r2SCAN+rVV10 gives the reaction Ta-N + H2 → Ta-H + H-N of one molecule with one Ta-N bond in Ta3N5 in the amorphous state (one typical site with d(Ta–N) = 2.18 Å, CN(attacked Ta) = 6 N, CN(leaving N) = 3 Ta, ∠Ta–N–Ta = 92° and 95° to this bond, evaluated in the reactant complex) (remark: a learned potential made the glass) a Bader charge of the attacked Ta of 2.53 e, a Bader charge of the leaving N of -1.45 e, a Bader charge of the molecule's attacking H of -0.12 e and a Bader charge of the transferred H of 0.05 e.